DFT results

When an ordered monolayer of the thiol C11H25NS (R-SH → RS* + H*, R = 11-aminoundecyl, H* on a surface anion) on unmodified GaN (10-10) surface (surface density 4.06 molecules per nm², 2 in each cell) is calculated with rev-vdW-DF2 (remark: this kind of calculation missed its lab check), the monolayer thickness (from the uncoated surface's top atom to the molecules', not counting H) is 12.7 Å.

We ran rev-vdW-DF2 on an ordered monolayer of the amine C18H39N (R-NH2 → RNH2*, R = octadecyl) on bare β-Ga2O3(010) (2.91 molecules per nm², 2 per cell) (remark: this kind of calculation missed its lab check; includes a rearrangement of the surface) and found that its monolayer thickness (from the uncoated surface's top atom to the molecules', not counting H) is 14.1 Å.

When an ordered monolayer of the alcohol C8H18O (R-OH → RO* + ½ H2, R = octyl) on (111) face of bare iridium (surface density 5.24 molecules per nm², 1 in each cell) is calculated with rev-vdW-DF2 (remark: this kind of calculation missed its lab check), the monolayer thickness (from the uncoated surface's top atom to the molecules', not counting H) is 10.6 Å.

When an ordered monolayer of the amine C6H7N (R-NH2 → RNH2*, R = phenyl) on unmodified RuAl (110) surface (surface density 3.99 molecules per nm², 2 in each cell) is calculated with rev-vdW-DF2 (remark: this kind of calculation missed its lab check; r2SCAN+rVV10's magnetism here may be an artefact), the monolayer thickness (from the uncoated surface's top atom to the molecules', not counting H) is 4.8 Å.

When an ordered monolayer of the sulfonic acid C4H10O3S (R-SO3H → RSO3* + ½ H2, R = butyl) on (111) face of bare gold (surface density 3.43 molecules per nm², 1 in each cell) is calculated with rev-vdW-DF2 (remark: this kind of calculation missed its lab check; without the herringbone reconstruction), the monolayer thickness (from the uncoated surface's top atom to the molecules', not counting H) is 6.3 Å.

We ran rev-vdW-DF2 on an ordered monolayer of the phosphonic acid C11H23O3P (R-PO(OH)2 → RPO3H* + H*, R = undec-10-enyl, H* on a surface anion) on pristine (110) surface of rutile TiO2 (surface density 2.61 molecules per nm², 1 in each cell) (remark: this kind of calculation missed its lab check; sensitive to the slab's thickness) and found that its monolayer thickness (from the uncoated surface's top atom to the molecules', not counting H) is 8.5 Å.

We ran rev-vdW-DF2 on an ordered monolayer of C6H6O (R-OH → RO* + ½ H2, R = phenyl) on (110) face of bare tantalum (surface density 3.72 molecules per nm², 2 in each cell) (remark: this kind of calculation missed its lab check; a ring has leant over, and binds through its carbons) and found that its monolayer thickness (from the uncoated surface's top atom to the molecules', not counting H) is 4.0 Å.

We ran rev-vdW-DF2 on an ordered monolayer of the thiol C10H5F17S (R-SH → RS* + H*, R = 1H,1H,2H,2H-perfluorodecyl, H* on a surface anion) on bare rutile GeO2(110) (2.24 molecules per nm², 2 per cell) (remark: this kind of calculation missed its lab check; sensitive to the slab's thickness) and found that its monolayer thickness (from the uncoated surface's top atom to the molecules', not counting H) is 9.9 Å.

When an ordered monolayer of the aminosilane C8H21NSi (O-H* + R-SiMe2(NMe2) → O-SiMe2R* + HNMe2, R = butyl) on 4H-SiC(0001) surface with 1 ML OH (one per outermost Si atom) (surface density 2.04 molecules per nm², 1 in each cell) is calculated with rev-vdW-DF2 (remark: this kind of calculation missed its lab check; on the hexagonally stacked one of this polytype's two terraces), the monolayer thickness (from the uncoated surface's top atom to the molecules', not counting H) is 5.9 Å.

We ran rev-vdW-DF2 on an ordered monolayer of the amine C12H27N (R-NH2 → RNH2*, R = dodecyl) on (111) face of bare silver (surface density 3.97 molecules per nm², 2 in each cell) (remark: this kind of calculation missed its lab check) and found that its monolayer thickness (from the uncoated surface's top atom to the molecules', not counting H) is 12.6 Å.

When an ordered monolayer of the carboxylic acid C13H10O2 (R-COOH → RCOO* + ½ H2, R = biphenyl-4-yl) on (100) face of bare copper (surface density 5.26 molecules per nm², 2 in each cell) is calculated with rev-vdW-DF2 (remark: this kind of calculation missed its lab check), the monolayer thickness (from the uncoated surface's top atom to the molecules', not counting H) is 11.0 Å.